Calculated properties

MoSTe (R3m), at 4 GPa; DFT (LDA) (remark: doubtful: the gap is so narrow that the bands may be crossed or inverted); calculated energy gap 0.1 eV
Al2CuTi (#160); DFT-PBE; V/N 15 Å3/atom
SbVS4 (#156); PBE+D3(BJ); N(E) within ~0.2 eV of E_F 0.518 states/eV per atom; degree of spin polarisation around E_F 44.02 %; highest spin moment of any atom 1.159 μ_B
SnCsIBr2 (#123), +2% uniaxial strain along [110], other dimensions held; DFT (LDA); strain energy 1.411 meV atom⁻¹; uniaxial tensile stress (negative in compression) 0.609 GPa
SnZr3S8, 2D sheet; DFT-PBE; conduction band minimum below the vacuum level 6.5 eV
Ni5Fe3Mn2 (#10); MEAM (force field) (remark: doubtful: it relaxed to a cell whose proportions differ from the given one's by over 8%); compression modulus 171 GPa
ZrIr6Ge3Si3 (P-6m2); DFT (r2SCAN); calculated energy gap 0.0 eV
Hg (#166); DFT-PBEsol; N(E) within ~0.2 eV of E_F 0.274 states/eV per atom; ⟨v_F⟩ 13.06 10⁵ m/s
ordered Hf0.5Zr0.5Se2 (#7), -1% biaxial strain in the (010) plane; DFT-PBE; V/N 23 Å3/atom
Sn3SeTe2 (I4/mmm); DFT-PBEsol; unit cell dimension a 4.375 Å; lattice constant c 18.52 Å; volumetric mass density 6.465 g/cc; mean nearest-neighbour distance 3.028 Å; shortest center-to-vertex distance in the Se coordination polyhedron 2.960 Å; d_max from Se to its first coordination shell 3.094 Å
NbHf7Si8 (Pmmm); PET-OMAD-S (machine-learned potential); lowest zone-centre optic mode frequency (negative when imaginary) -41.56 1/cm
ordered NbW0.5Mo0.5 (#10); DFT (LDA); shortest center-to-vertex distance in the W coordination polyhedron 2.747 Å; d_max from W to its first coordination shell 2.753 Å